First-principles data

crystal & system & method & remark & result \\
\hline
surface reaction AlClF_ads → AlCl_ads + F_ads on NiAl(110), Al/Ni termination & - & harmonic transition-state theory on r2SCAN+rVV10//rev-vdW-DF2 & the same calculation in rev-vdW-DF2 missed its lab check on barriers & log10(k$_{f}$/s⁻¹) at 200 °C 3.4; log10(k$_{f}$/s⁻¹) at 300 °C 5.1; log10(k$_{f}$/s⁻¹) at 400 °C 6.3; log10 k$_{b}$ (s⁻¹ per site, unit coverages) at 300 °C 12.1 \\
(30$\bar{3}$2) twin boundary of TaN with the WC structure & - & DFT-r2SCAN & a lower structure may exist & shortest nitrogen-nitrogen distance 2.70 Å; d$_{min}$(N-Ta) 1.99 Å; shortest tantalum-tantalum distance 2.84 Å \\
amorphous In-Ga-Zn-O (In:Ga:Zn = 4:2:3) & Ga atom (bonded to 5 O at 1.89 to 2.10 Å), no defects, quench #5 & HSE06 on r2SCAN geometries & such values missed their lab check; a learned potential made the glass; the sign means little, as η is near 1 & ⁷¹Ga QCC (C_Q) 8.8 MHz \\
amorphous Si$_{2}$N$_{2}$O network & one N2 molecule, at the bottleneck of one cell, ring of 8 Si, 6 N and 2 O atoms, centered 1.54 Å from the nearest atom of the unperturbed glass, shortest contact N–O 2.27 Å & r2SCAN+rVV10 & not checked against measurements; a learned potential made the glass; for the intact gas, which may also react with the glass & E$_{a}$ for permeation (highest transition state on the easiest route through the glass vs. the free gas) 4.39 eV; migration energy E$_{m}$ (deepest site to the peak of the lowest-barrier path across the glass) 3.81 eV; ZPE correction to the permeation barrier 0.07 eV \\
(101) face of alpha-cristobalite SiO$_{2}$ carrying 4.9 hydroxyls per square nanometre as single silanols & C atom (in C12H30HfN3; bonded to 3 H and C; one of 6 alike) of the adsorbed product of the step O-H* + Hf(NEt2)4 → O-Hf(NEt2)3* + HNEt2, 0.61 nm⁻² coverage & PBEsol ΔSCF on r2SCAN+rVV10 geometries & its lab check passed, but had no case like this; the product may have lower forms & C 1s binding energy (referenced to the vacuum level of the adsorbate-free surface, calibrated to one measured line) 289.79 eV \\
tetragonal P42/nmc ZrO$_{2}$ with Si substituting 6.25% of the cations & film constrained in plane to the (111) net of the polar phase, biaxially strained by +3%, own lowest-energy orientation, alloy modeled by one Zr$_{30}$Si$_{2}$O$_{64}$ SQS & DFT-r2SCAN & not checked against measurements; the tetragonal cell is distorted, and is tetragonal only on average & smallest of the three pseudocubic lattice parameters 5.105 Å; b$_{pc}$ (a$_{pc}$ ≤ b$_{pc}$ ≤ c$_{pc}$) 5.183 Å; longest edge of the pseudocubic cell 5.267 Å \\
neutral Si atom interacting with a neutral Cs atom in vacuum & lowest-energy state found, classical scattering from the repulsive branch, Si incident on Cs at rest, as a function of laboratory energy & scalar-relativistic r2SCAN & not checked against measurements & nuclear stopping cross-section ε$_{n}$ at an incident energy of 121 eV 164 eV Å²; nuclear stopping cross-section ε$_{n}$ at an incident energy of 363 eV 277 eV Å²; nuclear stopping cross-section ε$_{n}$ at an incident energy of 1211 eV 452 eV Å²; nuclear stopping cross-section ε$_{n}$ at an incident energy of 3634 eV 637 eV Å² \\
superlattice of alternating rutile TiO$_{2}$ and SiO$_{2}$ layers in the (101) orientation & 1 and 1 cation planes in turn, stress-free, space group P21, the ideal rutile cell's axes, single domain at 0 K and fixed strain & DFT (LDA) & the same calculation in r2SCAN+rVV10 missed its lab check; the cell is polar, so this may be a frozen ferroelectric's response; undoped rutile TiO2 comes out much too soft & out-of-plane dielectric constant between fields of ±1 MV/cm 34.8; polarization change ΔP$_{⊥}$ under 1 MV/cm applied normal to the layers 2.99 μC/cm²; energy-storage density W at E = 1 MV/cm (E ⊥ layers) 1.50 J/cm³ \\
bimolecular gas-phase insertion step SiF$_{2}$ + SiH$_{2}$Cl$_{2}$ → SiHCl$_{2}$SiHF$_{2}$ & - & ωB97X-D3(BJ) & - & internuclear separation of the reacting Si–H bond in the first reactant 1.47 Å; MBO(Si–H) for the reacting bond in the first reactant 0.94; q(Si) (Hirshfeld, reactant 1) 0.35 e \\
non-crystalline Al$_{2}$O$_{3}$ layer over a non-crystalline SiO$_{2}$ underlayer & Al atom (bonded to 1 H at 1.62 Å and 3 O at 1.73 to 1.82 Å; bonded to the added H; 4.6 Å into the amorphous Al2O3 from the interface) at interstitial H (charge -1; 5.4 Å into the amorphous Al2O3 from the interface) in a stack & DFT-HSE06 & one small model of the interface; includes a wider rearrangement of the stack; atoms move off their sites & ground-state IAO charge of Al 1.23 e \\
scandium replacing aluminum paired with a vacancy of nitrogen at the 180-degree domain wall on (21$\bar{3}$0) in wurtzite AlN & IDB* with kinks 2.5 u.c. apart, migration step = shift of the existing kinks, q = +1, r$_{1}$ = (0.333, 0.667, 0), r$_{2}$ = (0.333, 0.667, 0.5) (fractional, nonpolar parent cell), A$_{wall}$ = 82 Å² per defect & HSE06 on r2SCAN+rVV10 geometries & not checked against measurements; uncorrected for its images' field, which can attract the wall & activation energy for the domain wall to step through the defect (easier direction) 0.596 eV; E$_{a}$ for the wall step through the defect, harder direction 0.616 eV; ΔE$_{barrier}$ for the DW to pass the defect, overall, easier direction 1.255 eV; overall energy barrier for the domain wall to pass the defect, harder direction 1.577 eV \\
Ag4 cluster on Mo(110) & no reaction with the surface & r2SCAN+rVV10 & this method missed its lab check & energy of the heaped or upright form less the flat-lying form 1.07 eV \\